spinel Cr2ZnSe4 was studied in DFT-PBEsol, where its ΔEf equals -0.54 eV per atom.